First-principles data

intermetallic Pd₂Cu₁₁Zn₇ (I4/mmm) by r2SCAN meta-GGA => D_calc 9.10 g/cm3, E_hull (compound itself excluded from the hull) 15 meV per atom, cohesive energy 3.23 eV/atom, DOS at the Fermi level 0.27 per eV per atom
ZnSi₂PN₅ (Cmc2₁) by r2SCAN meta-GGA => D_calc 3.93 g/cm3, E_hull (compound itself excluded from the hull) 113 meV per atom, cohesive energy 5.06 eV/atom
magnesium telluride (MgTe₂) (Pnnm) by r2SCAN meta-GGA => D_calc 5.07 g/cm3, E_hull (compound itself excluded from the hull) 40 meV per atom, cohesive energy 2.76 eV/atom
SrTcO3 (P63/mmc) by r2SCAN meta-GGA => D_calc 6.03 g/cm3, E_hull (compound itself excluded from the hull) 64 meV per atom, cohesive energy 5.68 eV/atom
intermetallic PdCu₄Cd₄In (R3m) by r2SCAN meta-GGA => D_calc 9.54 g/cm3, E_hull (compound itself excluded from the hull) 73 meV per atom, cohesive energy 2.70 eV/atom, DOS at the Fermi level 0.25 per eV per atom
chromium technetium carbide (CrTc₂C₂) (P6₃/mmc) by DFT (PBEsol) => D_calc 9.11 g/cm3, E_hull (compound itself excluded from the hull) 31 meV per atom, DOS at the Fermi level 0.42 per eV per atom
LuBeCrO4 (Pnma) by r2SCAN meta-GGA => D_calc 6.75 g/cm3, E_hull (compound itself excluded from the hull) 16 meV per atom, cohesive energy 6.39 eV/atom
potassium titanium arsenide (KTiAs) (P4/nmm) by r2SCAN+rVV10 => D_calc 3.59 g/cm3, E_hull (compound itself excluded from the hull) 113 meV per atom, cohesive energy 3.67 eV/atom, DOS at the Fermi level 0.28 per eV per atom
BeSiAs₂ (Pmc2₁) by r2SCAN meta-GGA => D_calc 4.11 g/cm3, E_hull (compound itself excluded from the hull) 16 meV per atom, cohesive energy 3.83 eV/atom
Ba2BiSbO6 (R-3) by r2SCAN meta-GGA => D_calc 7.41 g/cm3, E_hull (compound itself excluded from the hull) -42 meV per atom, cohesive energy 4.83 eV/atom
Ti3TaN4 (Pm-3m) by r2SCAN meta-GGA => D_calc 8.06 g/cm3, E_hull (compound itself excluded from the hull) 64 meV per atom, cohesive energy 6.88 eV/atom, DOS at the Fermi level 0.42 per eV per atom
lithium thallium chromium fluoride (LiTl₂CrF₆) (Fm3̄m) by r2SCAN meta-GGA => D_calc 6.98 g/cm3, E_hull (compound itself excluded from the hull) -7 meV per atom, cohesive energy 4.13 eV/atom
Ca₂AsS (R3̄m) by r2SCAN meta-GGA => D_calc 3.14 g/cm3, cohesive energy 4.21 eV/atom, DOS at the Fermi level 0.492 per eV per atom
calcium lutetium nitride (Ca₂Lu₃N₄) (R3̄m) by r2SCAN meta-GGA => D_calc 7.42 g/cm3, E_hull (compound itself excluded from the hull) 21 meV per atom, cohesive energy 5.66 eV/atom, DOS at the Fermi level 0.08 per eV per atom
thorium arsenide (Th₃As₄) (P4/nmm) by HSE06 hybrid DFT => D_calc 9.11 g/cm3, E_hull (compound itself excluded from the hull) 117 meV per atom
intermetallic Ta₃Sn (Cmcm) by DFT (PBEsol) => D_calc 14.60 g/cm3, E_hull (compound itself excluded from the hull) 91 meV per atom, DOS at the Fermi level 0.47 per eV per atom